Computed values

Crystal & Case & Method & Remark & Result \\
\hline
(110)-oriented SrTiO$_3$/SrHfO$_3$ perovskite superlattice & layer thicknesses of 1 and 1 cation planes, stress-free P21 structure & DD-PBE0 on r2SCAN+rVV10 geometries & not checked against measurements & computed band gap E$_g$ 4.75 eV \\
cation-codoped polar orthorhombic ZrO$_2$ containing Sc (6.25% of cation sites) and Nb (6.25% of cation sites) & stress-free, one Zr$_{28}$Sc$_2$Nb$_2$O$_{64}$ SQS, homogeneous ferroelectric reversal, oxygen shifting across the cation planes via the Pbcm phase & HSE06 on r2SCAN+rVV10 geometries & - & computed band gap E$_g$ (at the transition state) 4.75 eV \\